crystal; space group; system; theory; result
Y4Se3SCl4; Fmm2, No. 42; +1.5% shear, axes [100] and [001]; DSH; computed smallest direct gap 4.270 eV
InGaS3; Cmc21, No. 36; -; PET-MAD-S 1.6+D3(BJ) (machine-learned potential); volume 22 Å³ per atom